cubic calcium difluoride, ε_[110] = -0.75%, uniaxial
functional: PBE+D3(BJ)
lowest optical phonon at the zone centre (negative if imaginary): 242.9 cm⁻¹